Calculated properties

compound	space group	case	method	E_vac − E_VBM [eV]
ZrHfS2Se2	Cm, monoclinic	two-dimensional crystal, 1 layer thick	DFT-LDA	5.90